Rh(acac)(CO)2 adsorbed on Rh(111) (acac: acetylacetonate) was studied in detailed balance with unit sticking on optB88-vdW//rev-vdW-DF2 (remark: the same calculation in rev-vdW-DF2 missed its lab check on binding energies), where its log10 of the desorption rate constant in s⁻¹ (200 °C) equals -15.3, its log10 of the desorption rate constant in s⁻¹ (300 °C) equals -9.3 and its log10 of the desorption rate constant in s⁻¹ (400 °C) equals -5.0.

an extra Mo atom in amorphous Si4O5N2 (mean over cells' lowest sites) was studied in PBEsol on r2SCAN geometries (remark: not checked against measurements; a learned potential made the glass; inside a band), where its transition level above valence band (+3/+2) equals -0.07 eV.

Within DFT (r2SCAN), an O atom (bonded to 1 In, 1 Ga and 2 Zn at 1.90 to 2.23 Å) in amorphous InGaZnO4 (a-InGaZnO4) (pristine structure from quench run 3) (remark: such values missed their lab check; a learned potential made the glass; the sign means little, as η is near 1) is found to have a quadrupole coupling C_Q of ¹⁷O of 1.94 MHz and a field-gradient asymmetry η of 0.92.

Within rev-vdW-DF2, the band of the antisymmetric Ge-H stretch of GeH3 bonded to Si (one mode per cell) at the reacting site after the step GeH4(g) → GeH3* + H* (at the two atoms of one dimer (bare Si and bare Si)) on clean Si0.25Ge0.75(001)-2×1 (2.5 nm² supercell) (remark: not checked against measurements; the product may have lower forms) is found to have an infrared intensity (per cell, field normal to the surface) of 0.1 km/mol.